{"compound": "CuZn2P2O8", "space_group": "P-1", "method": "DD-r2SCANH", "computed gap between the highest occupied and lowest unoccupied levels [eV]": 5.633, "highest spin moment of any atom [μ_B]": 0.812}
{"compound": "BiSb2Te3", "space_group": "P-3m1", "method": "HSE06+D3(BJ)", "computed gap between the highest occupied and lowest unoccupied levels [eV]": 0.038}
{"compound": "In5Ga2N7", "space_group": "I-4m2", "system": "arsenic at the nitrogen position (As_N) (site 1 of 4), 14.3% As", "method": "optB88-vdW", "computed gap between the highest occupied and lowest unoccupied levels [eV]": 0.000}
{"compound": "Si2GeSn", "space_group": "I2_12_12_1", "system": "neutral germanium-site vacancy (V_Ge), 32-atom cell", "method": "HSE06", "computed gap between the highest occupied and lowest unoccupied levels [eV]": 0.000}
{"compound": "Mg2Zn2S3Te", "space_group": "P3m1", "system": "neutral F interstitial, 32-atom cell", "method": "PBE0", "computed gap between the highest occupied and lowest unoccupied levels [eV]": 0.000}
{"compound": "In7GaP2As6", "space_group": "Pmm2", "system": "neutral gallium antisite on the arsenic site (Ga_As) (site 2 of 4), 32-atom cell", "method": "HSE06", "computed gap between the highest occupied and lowest unoccupied levels [eV]": 0.000, "highest spin moment of any atom [μ_B]": 0.000}
{"compound": "HfSnS2Se2", "space_group": "P3m1", "system": "antimony at the tin position (Sb_Sn) (next to 6 Se), 1 in 8", "method": "HSE06+D3(BJ)", "computed gap between the highest occupied and lowest unoccupied levels [eV]": 0.000}
{"compound": "BaAl2Ti2O8", "space_group": "P-3", "system": "neutral titanium-site vacancy (V_Ti), 26-atom cell", "method": "HSE06", "computed gap between the highest occupied and lowest unoccupied levels [eV]": 2.435, "net spin magnetic moment per cell [μ_B]": 4, "highest spin moment of any atom [μ_B]": 0.809}
{"compound": "LiAg2SbSe4", "space_group": "I-4", "system": "gold at the silver position (Au_Ag) (site 2 of 2), 1 in 8", "method": "PBEsol0", "computed gap between the highest occupied and lowest unoccupied levels [eV]": 1.617}
{"compound": "SnGe5Se3Te3", "space_group": "Cm", "system": "neutral native tin interstitial (Sn_i), 36-atom cell", "method": "HSE06", "remark": "doubtful: a label or description may not fit the structure that was computed", "computed gap between the highest occupied and lowest unoccupied levels [eV]": 0.000}
{"compound": "α-Cs3Sb2Cl9", "space_group": "P-3m1", "system": "cadmium at the antimony position (Cd_Sb), 16.7% Cd", "method": "HSE06", "computed gap between the highest occupied and lowest unoccupied levels [eV]": 0.000}
{"compound": "SnSi13", "space_group": "Imm2", "method": "GFN1-xTB (tight binding)", "computed gap between the highest occupied and lowest unoccupied levels [eV]": 0.106}
{"compound": "In8P3As5", "space_group": "R3m", "system": "neutral phosphorus antisite on the indium site (P_In) (site 2 of 8), 48-atom cell", "method": "PBEsol", "computed gap between the highest occupied and lowest unoccupied levels [eV]": 0.000}
{"compound": "Cu3VS2Te2", "space_group": "Cmm2", "system": "neutral vanadium antisite on the tellurium site, 32-atom cell", "method": "PBEsol", "computed gap between the highest occupied and lowest unoccupied levels [eV]": 0.045}
{"compound": "Ga2AlB2As5", "space_group": "R3m", "system": "neutral arsenic-site vacancy (V_As) (next to 3 Al and 1 Ga), 30-atom cell", "method": "vdW-DF3-opt1", "computed gap between the highest occupied and lowest unoccupied levels [eV]": 0.000}
{"compound": "Ba2AgO6I", "space_group": "R-3", "system": "bromine at the iodine position (Br_I), 1 in 4", "method": "DSH", "computed gap between the highest occupied and lowest unoccupied levels [eV]": 2.598}